First-principles data

Co₁₆RuFe₃Zr₄ (No. 215) by r²SCAN => formation energy -0.18 eV per atom
Ir3Sn4, (10-11) film, about 7 Å thick by PBEsol => work function 4.39 eV